Simulation summary

When Li₂Ga₂SiS₆ (space group Cc, No. 9) is calculated with HSE06, the computed smallest direct gap is 3.658 eV, the shear modulus (Hill average) is 21.73 GPa, the Young's modulus (Hill average) is 53.51 GPa, the Poisson's ratio (Hill average) is 0.231, the longitudinal speed of sound in a polycrystal is 4.793 km/s and the transverse speed of sound in a polycrystal is 2.834 km/s. We ran HSE06 on KNaCdSnS₄ (space group I-4, No. 82) and found that its computed smallest direct gap is 3.105 eV and its hole mass (harmonic mean over directions) is 0.956 m_e.